Simulation summary

Compound  Space group  Theory  Highest phonon energy [meV]
anti-CdI2-type Ti2O  P-3m1  r2SCAN meta-GGA  65